Calculated properties

monoclinic Hf<sub>3</sub>S<sub>2</sub>SeTe<sub>3</sub> (Cm), ultrathin sheet, 1L by r2SCAN+D3(BJ) (remark: doubtful: the gap is so narrow that the bands may be crossed or inverted) -> computed minimum vertical band gap 0.162 eV
tetragonal indium aluminum nitride (InAl<sub>4</sub>N<sub>5</sub>) (I-4) by r2SCAN+SOC -> cell volume per atom 11.3 A^3/atom
Zr3TaSi4C8 (P1) by r2SCAN meta-GGA -> cell volume per atom 12.6 A^3/atom
Pt2GeSi (Pmc21), neutral Pt vacancy (site 3 of 4), 32-atom cell by HSE06 hybrid DFT -> DOS near E<sub>F</sub> (about ±0.4 eV) 0.209 states/eV per atom
tetragonal cadmium zinc telluride (CdZn<sub>3</sub>Te<sub>4</sub>) (P-4m2), Sb-on-Te substitution (next to 2 Cd and 2 Zn), 1 of 16 replaced by MACE-MPA-0 (machine-learned potential) -> ΔE<sub>sub</sub> 1.15 eV
monoclinic ZnGePAs (Cc) by r2SCAN meta-GGA -> orientationally averaged effective hole mass (harmonic average) 0.173 m0
SrPdZnGe2 (I-4m2) by HSE06 hybrid DFT -> DOS near E<sub>F</sub> (about ±0.2 eV) 0.277 states/eV per atom
Sc4InN5 (R-3m), neutral N vacancy (site 3 of 3), 30-atom cell, from the pure elements by SevenNet-0 (machine-learned potential) -> formation energy E<sub>f</sub> 2.02 eV
orthorhombic Ag<sub>2</sub>SnSe<sub>2</sub>Te (Cmc2<sub>1</sub>), (010) face, 7.5 Å thick by DFT-LDA -> EA 4.65 eV
YAu2Ga2 (I4/mmm), Al substituting for Ga, 1 in 10 by r2SCAN meta-GGA -> ΔE<sub>sub</sub> -0.34 eV
triclinic zinc indium germanide (ZnInGe) (P-1) by HSE06 hybrid DFT -> computed band gap 0.00 eV
rutile RuO<sub>2</sub>, Si-on-O substitution, 1 of 16 replaced by GGA-PBEsol -> DOS near E<sub>F</sub> (about ±0.4 eV) 0.658 states/eV per atom